Task: estimate the PBE+D3 result for MgZn3CdO5 (space group Cm, no. 8) (remark: doubtful: it includes the strain energy of another functional's geometry).
Answer: formation energy -1.57 eV/atom

Q: What does PBEsol give for ScTaO4 (space group I-4m2, no. 119)?
A: The formation energy is -3.27 eV/atom.